{"formula": "nickel (Ni)", "sg": "Fm3̄m, #225", "case": "V_Ni⁰ center, 27-atom supercell", "xc": "LDA", "mean outward shift of the defect site's first shell of neighbours [Å]": -0.028, "largest shift of a host atom [Å]": 0.028}
{"formula": "ordered MoS₁.₅Se₀.₅", "sg": "P3̄m1, #164", "case": "Moᵢ⁰ center, 36-atom supercell, elemental reference states", "xc": "rev-vdW-DF2", "remark": "doubtful: it includes the strain energy of another functional's geometry", "defect formation energy [eV]": 3.67}
{"formula": "(112̄0) WC-type tungsten mononitride surface", "case": "10.0 Å thick film", "xc": "r2SCAN+rVV10", "density of states within about 0.2 eV of the Fermi level [states/eV per atom]": 0.392}
{"formula": "AlB3N2P2", "sg": "Cm", "case": "sheet, 1 layer", "xc": "PBEsol+D3", "calculated band gap [eV]": 1.58}
{"formula": "TiGeSb", "case": "(100) film, ~7 Å thick, outermost Sb replaced by Bi", "xc": "rSCAN", "work function [eV]": 4.20}
{"formula": "Ca2Si3C", "sg": "R32", "case": "neutral C vacancy, 24-atom cell, from the pure elements", "xc": "r²SCAN", "remark": "doubtful: it includes the strain energy of another functional's geometry", "defect formation energy [eV]": -0.79}
{"formula": "(100) BiCuSeO surface", "sg": "P4/nmm, #129", "case": "4.0 Å thick film", "xc": "PBEsol", "electron affinity [eV]": 3.60}
{"formula": "ScGe₂SbS₅", "sg": "P3m1, #156", "case": "sheet, 1 monolayer", "xc": "rVV10", "energy of formation [eV/atom]": -0.79}